Simulation summary

Compound; Symmetry; Case; Theory; Remark; Result
gas-phase abstraction reaction of F atoms with SiH(CH3)3 to give SiH(CH2)(CH3)2 and HF; -; -; r2SCAN-D4//ωB97X-D3(BJ); -; reaction enthalpy at 298 K -150.2 kJ/mol
additional B atom in a-TiN; -; in one cell, at the highest saddle of the easiest endless path, with nearby atoms N 1.43, Ti 2.33, Ti 2.36, Ti 2.38, Ti 2.38, Ti 2.76, Ti 2.84 Å away, without zero-point energy; RPBE on rescaled r2SCAN geometries; "not checked against measurements; an unconverged hop may be higher; for H in metallic glasses such barriers are mostly above the measured ones; a learned potential made the glass"; activation energy of permeation (per atom, from α-rhombohedral B) 1.98 eV
antiferrodistortive SrTiO3; -; molybdenum-on-titanium substitution (Mo(Ti)), total magnetization (μB): 2 for q = 0, 3 for q = -1; DFT-r2SCAN; "depends on the cell's size; may include a distortion of the host itself; this method missed its lab check"; "transition level above valence band (0/-1) 2.18 eV; transition level below conduction band (0/-1) 0.13 eV"
4H-SiC; P63mc; Rh on Si's site, 4H polytype, charge -2, spin 3/2, on the hexagonal site of Si, about C3v symmetry, nucleus: Si with 4 C at 1.82 to 1.90 Å, 3.07 Å from the atom with the most spin, mean of 6 alike; PBEsol on HSE06 geometries; the isotropic part lacks core polarization; "isotropic ²⁹Si hyperfine coupling a -4.09 MHz; axial ²⁹Si hyperfine coupling b (A∥ = a + 2b) 0.25 MHz"
diamond-cubic Ge; Fd-3m, No. 227; lithium-gallium pair (Li(i)–Ga(Ge)), at the measured lattice, charge 0, C3v symmetry, local vibrational mode: the 2nd highest of 2, 2-fold degenerate; DFT-PBEsol; -; harmonic wavenumber (64-site cell, one k-point) 348 cm-1
uncovered (0001) surface of beta-phase Si3N4; -; etch step PF3(g) → F (on 1 Si) + PF2 (on 1 N and 1 Si) (PF3 breaking its P-F bond), 1.50 nm² slab model; RPBE//r2SCAN+rVV10; "not checked against measurements; a barrierless path may exist; the path starts from an adduct; the saddle covers only a later part of the step; the saddle covers only part of the step; the surface is metastable, as it has a lower form"; reverse barrier 2.76 eV
formation of SiF3(OP(O)(OH)2) and CH3(NH2) from SiF3(NHCH3) and H3PO4 in water; -; 1 M in pure H2O, no dissociation, no explicit solvent waters; LC-ωPBE-D3(BJ)/SMD//B3LYP-D4; checked against only a few measurements; Gibbs energy of reaction at 25 °C -10.9 kJ/mol
wurtzite GaN; P6_3mc, No. 186; magnesium-magnesium pair (Mg(Ga)–Mg(Ga)), charge -1, spin 1/2, about Cs symmetry, nucleus: Mg with 4 N at 2.01 to 2.10 Å, part of the defect, 2.1 Å from the atom with the most spin; r2SCAN on HSE06 geometries; -; "quadrupole coupling eQVzz/h of ²⁵Mg 8.99 MHz; net spin on the atom (in its Voronoi cell) 0.010 electrons"
O vacancy next to 2 substitutional N on 2 neighboring O sites, near the interface of amorphous SiO2 on amorphous InGaZnO4; -; in the amorphous InGaZnO4, 6.4 Å away from interface 1; DFT-HSE06; "one site in one model; a metastable level; the glass itself may hold the carrier; a nearby site is lower; a lower state of another sort isn't counted; includes a wider rearrangement of the stack; this method missed its lab check"; transition level above valence band of amorphous InGaZnO4 (+3/+2) 1.73 eV
Ge at the Σ3 (112)[1-10] symmetric tilt grain boundary in fcc Ir; -; substituting for Ir 3.7 Å from the boundary plane, one solute atom per 0.72 nm²; DFT-r2SCAN; this method missed its lab check; segregation energy from a substitutional site in bulk Ir (negative if bound) -0.15 eV
Ti5 cluster on Rh(111); -; unreacted on the surface; r2SCAN+rVV10; "this method missed its lab check; a larger cell may hold a lower, longer shape; the program warned about an electronic state; the slab's magnetism may be an artefact"; energy of the heaped or upright form less the flat-lying form 2.63 eV
BN; F-43m; recoiling N atom, bonded to 4 B, 184-atom cell at 0 K, kicked along [1 0.08 0.09], 55° from pointing at a bonded neighbour, on a line that passes 0.5 Å from the N atom 3.6 Å ahead, one trajectory after a recoil of 29.7 eV; RPBE on r2SCAN geometries; not checked against measurements; potential energy over the perfect crystal's (at the trajectory's highest frame) 25.24 eV